DFT results

[DFT (LDA)] CoPdInSb in Pmn21, no. 31: density of states within about 0.2 eV of the Fermi level = 0.520 states/eV per atom
[DFT-PBEsol] Mo4W5 in C2/m, -1% biaxial strain in the (001) plane: density of states within about 0.2 eV of the Fermi level = 0.523 states/eV per atom, energy relative to the unstrained cell = 5.701 meV/atom, mean in-plane stress, positive in tension = -5.724 GPa
[DFT (r2SCAN)] HfPd2In in P4/mmm, no. 123, +0.75% uniaxial strain parallel to [100]: density of states within about 0.2 eV of the Fermi level = 0.464 states/eV per atom, mean Fermi velocity = 4.379 10⁵ m/s, energy relative to the unstrained cell = 0.286 meV/atom, uniaxial stress, positive in tension = 0.670 GPa
[MS2] Li7Ni2 in P-31m, no. 162, using the Li7Au2 cell parameters: density of states within about 0.2 eV of the Fermi level = 0.644 states/eV per atom
[DFT-PBEsol] NiCoAl2 in P4/mmm: density of states within about 0.2 eV of the Fermi level = 0.616 states/eV per atom, mean Fermi velocity = 4.025 10⁵ m/s, spin polarisation near the Fermi level = -1.58 %, largest spin moment on one atom = 0.341 μB
[rSCAN] HfZr in P-6m2, no. 187, (0001) plane strained biaxially by +3%, remaining dimensions unchanged: density of states within about 0.2 eV of the Fermi level = 0.787 states/eV per atom, mean Fermi velocity = 3.825 10⁵ m/s, energy relative to the unstrained cell = 28.88 meV/atom, mean in-plane stress, positive in tension = 6.492 GPa
[r2SCAN-L] rutile TaO2 in P42/mnm, no. 136, (110) plane strained biaxially by -3.6%, remaining dimensions unchanged: density of states within about 0.2 eV of the Fermi level = 0.327 states/eV per atom, energy relative to the unstrained cell = 76.67 meV/atom, mean in-plane stress, positive in tension = -30.90 GPa
[DFT (LDA)] HfRh6Sn in P4/mmm, no. 123: density of states within about 0.2 eV of the Fermi level = 0.907 states/eV per atom
[mBEEF] Ta5Mn4Co in P4/mmm, no. 123, P = 16 GPa: density of states within about 0.2 eV of the Fermi level = 0.295 states/eV per atom, spin polarisation near the Fermi level = 19.74 %, largest spin moment on one atom = 1.545 μB
[DFT (r2SCAN)] Cu2HgSnS2Te2 in Fmm2, no. 42: density of states within about 0.2 eV of the Fermi level = 0.084 states/eV per atom
[DFT-PBEsol] CoPt2 in I4/mmm, no. 139, using the CoCu2 cell parameters (remark: doubtful): density of states within about 0.2 eV of the Fermi level = 0.948 states/eV per atom
[DFT-PBEsol] PtPdSi4 in R-3m, no. 166: density of states within about 0.2 eV of the Fermi level = 0.337 states/eV per atom